Calculated properties

Q: What does hybrid DFT (HSE06) give for BaLaFe2O6 (P4/mmm) (remark: doubtful: it includes the strain energy of another functional's geometry)?
A: The ΔH_f is -2.38 eV atom⁻¹.

Task: estimate the MACE-MPA-0 (machine-learned potential) result for double perovskite MgLa₂GeO₆ (-3% biaxial strain in the (0001) plane).
Answer: total energy per atom referenced to zero strain 22.88 meV atom⁻¹ and mean in-plane stress σ_∥ (positive = tensile) -10.63 GPa

Task: estimate the PET-OMat-S (machine-learned potential) result for Y₂Cr₂C₃ (C2/m, #12) (+2% biaxial strain in the (001) plane).
Answer: mean atomic volume 13.8 Å^3/atom

Q: What does DFT-PBEsol give for LiLa2RuO6 (P21/c) (+2% uniaxial strain along [100], other dimensions held) (remark: doubtful: the gap is so narrow that the bands may be inverted)?
A: The effective mass of electrons is 1.36 m_0.

Q: What does DFT-PBEsol give for Ta₃Ni₄ (I4/mmm, #139)?
A: The ΔH_f is -0.29 eV atom⁻¹.

Q: What does LDA+U give for CaFeTeO6 (P312) (spins 120° spiral)?
A: The maximum local spin moment is 3.248 Bohr magnetons.

Q: What does TASK give for SrCoCuZn (R3m, #160)?
A: The magnetic moment per atom is 0.36 μB per atom.

Task: estimate the PET-MAD-S 1.6 (machine-learned potential) result for Li₂InGa₄ (C2/m, #12) (remark: doubtful: it relaxed to a cell whose proportions differ from the given one's by over 8%).
Answer: mean atomic volume 18.5 Å^3/atom

Task: estimate the MACE-MPA-0 (machine-learned potential) result for Ge₃SeTe₂ (Pmmn, #59) (+1% biaxial strain in the (100) plane).
Answer: total energy per atom referenced to zero strain 1.221 meV atom⁻¹ and mean in-plane stress σ_∥ (positive = tensile) 0.745 GPa

Task: estimate the hybrid DFT (HSE06) result for B7Bi3As2Sb2 (R3m) (remark: doubtful: it includes the strain energy of another functional's geometry).
Answer: ΔH_f 0.48 eV atom⁻¹

Q: What does BEEF-vdW give for Sr2N2S (C2/c)?
A: The density of states N(E) averaged over approximately E_F ± 0.4 eV is 0.609 states/eV per atom.

Q: What does GW (G0W0@PBEsol) give for BaTa2Se2S4 (Cm) (at 1 GPa)?
A: The computed band gap is 1.89 eV.

Q: What does r²SCAN+D3(BJ) give for HCl (Pnma)?
A: The effective mass of electrons is 0.48 m_0.

Task: estimate the hybrid DFT (HSE06) result for TiN (P63/mmc).
Answer: computed band gap 0.00 eV
In the lab, TiN (phase not stated) shows a band gap of 0 eV (metallic, no gap).

Q: What does DFT-PBEsol give for Si₃C₄ (C2/m, #12) (+1.5% shear strain between [100] and [010])?
A: The computed minimum direct energy gap is 1.245 eV.

Task: estimate the HSEsol result for K₂PdF₃I (Amm2, #38).
Answer: computed band gap 1.64 eV